crystal; symmetry; system; theory; remark; result
the reaction SiHCl3* → SiCl3* + H* on Si-terminated tetragonal MoSi2(112) precovered with 6.5 Br per nm²; -; 1.24 nm² cell; harmonic transition-state theory on RPBE//rev-vdW-DF2; "the layer has a lower arrangement that the search missed; the surface itself rearranges; counts from the reactant's rearranged layer; the top may be too high, as its layer is in a higher form than the reactant's; may be too fast, as any rise to the separated fragments isn't counted"; log10 of the unblocked reaction probability per gas-surface encounter at 300 °C (no blocking by the layer) -29.0
dimerized silicon (100)-(2×1) with one Si–H bond per dimer atom; -; reaction Si-H* + AlMe2Cl → Si-Me* + AlHMeCl (ligand's swap with surface hydrogen), 1.18 nm² cell; transition-state theory on HSE06-D3(BJ)//r2SCAN+rVV10 with a ωB97M-V cluster correction; not checked against measurements; "log_10 r for barrier crossing from the gas phase (r in s⁻¹ per unoccupied site, p = 1 Torr, T = 100 °C) -8.9; log_10 r for barrier crossing from the gas phase (r in s⁻¹ per unoccupied site, p = 1 Torr, T = 200 °C) -7.1; log_10 r for barrier crossing from the gas phase (r in s⁻¹ per unoccupied site, p = 1 Torr, T = 300 °C) -5.9; log_10 r for barrier crossing from the gas phase (r in s⁻¹ per unoccupied site, p = 1 Torr, T = 400 °C) -5.0; log10 k for the surface reaction of the adsorbed reactant (k in s⁻¹, 100 °C) -5.1; log10 k for the surface reaction of the adsorbed reactant (k in s⁻¹, 200 °C) -1.7"
C1 W1; No. 187; Au diffusing by the vacancy mechanism, on W's site, paired with a vacancy of W, rich limits set by the pure elements or spontaneous vacancies, ignoring other compounds; PBEsol on r2SCAN geometries; "the same calculation in r2SCAN missed its lab check; diffusion in real samples may be far faster"; "diffusion activation energy at the equilibrium vacancy concentration under W-rich conditions 9.79 eV; diffusion activation energy at the equilibrium vacancy concentration under C-rich conditions 9.30 eV"
alpha-quartz SiO₂; No. 154; N_O-Liᵢ associate, charge -1, spin 1/2, about C1 symmetry, nucleus: O with 2 Si at 1.62 to 1.71 Å, 1.71 Å from the atom with the most spin; r2SCAN on HSE06 geometries; "this charge is never the stable one; in a test radical the isotropic part was over 25% off the all-electron value"; "¹⁷O Fermi contact term -126 MHz; anisotropic ¹⁷O hyperfine coupling constant b (A∥ = a + 2b) -23.5 MHz"
bare Mo(110); -; B atom (bonded to 3 H, and to 3 Mo of the surface) of intact adsorbed BH3, coverage 0.89 per nm²; r2SCAN+rVV10; -; "shortest B–H bond length 1.26 Å; max. B-H bond distance 1.28 Å; adsorbate–substrate bond distance d(B–Mo) 2.29 Å; perpendicular height above the outermost heavy atom of the adsorbate-free substrate 1.6 Å"
Au2 Ca1; No. 74; -; r2SCAN + Boltzmann transport; this method missed its lab check; "phonon-limited electrical resistivity along a at 673 K 22.4 μΩ·cm; electrical resistivity due to phonon scattering at 673 K, current along b 40.6 μΩ·cm; phonon-limited electrical resistivity along c at 673 K 27.9 μΩ·cm; directionally averaged electron-phonon resistivity at 673 K 28.5 μΩ·cm"
monoclinic HfO2; P21/c; interstitial H next to interstitial O, net spin 1 μB at charge 0 and 0 μB at charge -1; HSE; "one charge is never the lowest (negative U); the host also self-traps holes; such energies were too low in their lab check"; "vertical photoluminescence energy for hole capture at charge -1 0.18 eV; vertical photoionization energy for hole emission from charge state 0 3.37 eV"
β-Si₃N₄(0001) functionalized with NH₂ at 6.0/nm² and NH at 6.0/nm²; -; "band of the Si-N stretch of NH bonded to Hf and Si (mixed with the rock of NH2 bonded to Si; one mode per cell) at the reacting site after the step N-H* + HfCp(NMe2)3 → N-Hf(C5H5)(NMe2)2* + HNMe2, 1.5 nm² cell"; rev-vdW-DF2; "such values missed their lab check in r2SCAN+rVV10; the product may have lower forms"; ν̃_harm 872 cm⁻¹
Mo diffusion along the Σ5 twist grain boundary on the (001) plane of fcc Rh; -; -; GGA-PBEsol; the same calculation in r2SCAN missed its lab check; segregation energy, E_seg, with respect to the most stable bulk site in Rh (negative for attraction) -0.17 eV
a shorted capacitor of polar (Pca21) Hf0.5Zr0.5O2 (111) between Ir(111) electrodes; -; 6 cation planes thick, ordered alloy, fcc Ir strained to fit the film, abrupt single-domain model, polarization counted from cubic fluorite, with 1/2 O removed and 1/2 F added for each outermost cation at its top interface, polarized away from the top interface, at the interface that the polarization points toward; r2SCAN+rVV10; not checked against measurements; "number of contacts from film Hf to electrode Ir, normalized by interface area 13.3 per nm²; d_min(Hf_film–Ir_electrode) 2.94 Å; ⟨d⟩ of Hf(film)–Ir(electrode) contacts 3.26 Å"
N2 O1 Si2; No. 36; Al_Si-F_O associate, charge 0, C1 symmetry; HSE06 at r2SCAN's lattice; -; "mean separation of the defect's aluminum atom from 3 neighbouring nitrogen atoms 1.790 Å; F–Si bond length at the defect 1.694 Å"
one Mg atom on free-standing pristine monolayer GaS; -; -; r2SCAN+rVV10; "not checked against measurements; the highest hop lies on one face, not in the crossing"; penetration barrier through the sheet from the landing site 1.25 eV
gas-phase reaction WOCl₄ + HBr → WOBrCl₃ + HCl; -; -; PBE0-D3(BJ)//ωB97X-D3(BJ); the same calculation in ωB97M-V missed its lab check on activation energies; ΔH‡(298 K) relative to separated reactants on the singlet surface 28.8 kJ/mol
N(CH₃)₂/Al-terminated Al₃Ti(110) with an C precoverage of 11.4 nm⁻²; -; 1.4 nm² cell; optB88-vdW//rev-vdW-DF2; "the same calculation in rev-vdW-DF2 missed its lab check on clean surfaces; the surface itself rearranges; an adsorbed state may be short-lived; may include a further rebuilding of the surface"; "formation energy referenced to gas-phase CH₄, NH₃ and H₂ -0.53 eV; change in E_ads with respect to the pristine surface (positive = less strongly bound) -1.19 eV"
amorphous In-Ga oxide (In:Ga = 1:2); -; "O atom (bonded to 1 In and 2 Ga; 2.33 Å from the defect) at an O vacancy (charge +2; the missing O was bonded to 1 In and 2 Ga; nearest metals Ga at 2.0 Å, Ga at 2.1 Å, In at 2.2 Å, Ga at 3.3 Å and Ga at 3.5 Å)"; HSE06 on r2SCAN geometries; "such values missed their lab check; a learned potential made the glass"; nuclear quadrupole coupling constant C_Q of ¹⁷O 6.34 MHz
single Ge adatom on the adsorbate-free Ti-terminated TiN(111) face; -; -; rev-vdW-DF2; the program warned about an electronic state; "shortest interatomic distance to Ti at the top of the lowest hopping barrier 2.53 Å; height above the topmost atom of the clean surface at the saddle point of the lowest-barrier hop 1.99 Å; Bader charge at the saddle point for the most favorable hop -0.85 e; magnitude of the adatom's Hirshfeld magnetic moment (spin only) at the easiest hop's transition state 0.02 μ_B"
interstitial H near the interface of Al2O3 on In0.5Ga0.5As(110); -; 8.0 Å into the In0.5Ga0.5As from interface 2, the lower (110) face of In0.5Ga0.5As against Al2O3, bonded to 1 As at charge +1, bonded to 1 Ga at charge -1; HISS; "one site in one model; its depth differs with its charge; the same calculation in HSE06 missed its lab check"; effective correlation energy U (negative for negative-U behavior), charge state 0 -0.99 eV
a-SnO₂; -; reaction Sn-O + NH3 → Sn-NH2 + H-O of one molecule with one Sn-O bond, mean over 3 typical bonds; rev-vdW-DF2 on r2SCAN+rVV10 geometries; "barely checked against measurements; a learned potential made the glass; probably about 0.2 eV too low, to judge by coupled cluster on molecules; the search is unsure in glasses with a metal; at some sites the attacked bond doesn't fully break; at some sites it includes a lasting rearrangement of the glass"; reaction barrier measured from the free molecule and the empty glass 3.08 eV
amorphous SiO2 on amorphous InGaZnO4; -; "added N atom (bonded to 1 Ga at 1.91 Å and 2 In at 2.15 to 2.17 Å; 1.3 Å into the amorphous InGaZnO4 from the interface) at an O vacancy with added N (charge 0; spin moment 1 μB; 1.3 Å into the amorphous InGaZnO4 from the interface) in a stack"; HSE; one small model of the interface; ground-state intrinsic atomic orbital charge q_IAO of N -0.67 e
the aqueous cleavage of the Si-Si bond of SiH3-SiH3 (a cluster model of silicon) by water; -; 1 further explicit water, in pure water, direct path with no adduct; LC-ωPBE-D3(BJ)/SMD//B3LYP-D4; "this method missed its lab check; the change with temperature is unreliable"; "log10 of the reaction rate per bond in 1/s from the Eyring equation for pure water at 80 °C -13.1; log10 of the reaction rate per bond in 1/s from the Eyring equation for pure water at 160 °C -9.4"
three-coordinate Al bonded to three Si atoms in place of a dangling-bond C near the boundary between SiO₂ and the ±(0001) faces of 4H-SiC; -; 0.9 Å into the 4H-SiC from interface 2, the C face, (000-1), of 4H-SiC against SiO2; HSE; "one site in one model; a metastable level; includes a wider rearrangement of the stack; its depth differs with its charge; this method missed its lab check"; "Fermi level above the 4H-SiC VBM at which charge states +4 and +3 have equal formation energy 0.62 eV; Fermi level above the 4H-SiC VBM at which charge states +3 and +2 have equal formation energy 0.50 eV"
antiferrodistortive SrTiO₃; -; Ag_Ti center, charge -2, spin 1/2, about Ci symmetry, nucleus: O with 1 Ti at 1.84 Å, 1 Ag at 2.07 Å and 4 Sr at 2.61 to 2.94 Å, 2.07 Å from the atom with the most spin, mean of 2 alike; HSE; some of the distortion may be the host's own; atomic p spin population ρ_p (PAW sphere) 0.099 electrons
amorphous In-Ga-Zn-O (In:Ga:Zn = 1:1:2); -; "O atom (bonded to 2 In and 2 Zn; to 2 In and 1 Zn without the defect; 2.41 Å from the defect) at interstitial H (charge -1; as H on metal; nearest metals Ga at 1.7 Å, Zn at 2.2 Å, In at 2.2 Å, Zn at 2.8 Å and In at 3.1 Å)"; r²SCAN; "such values missed their lab check; a learned potential made the glass; usually not the lowest form at this charge"; "nuclear quadrupole coupling constant C_Q of ¹⁷O 3.60 MHz; η (EFG) 0.14"
gaseous SiF3(iPr-amd); -; name: (N,N'-diisopropylacetamidinato)trifluorosilane; r2SCAN-D4//ωB97X-D3(BJ); "not checked against measurements; the ion is at best metastable"; VDE (anion) 1.35 eV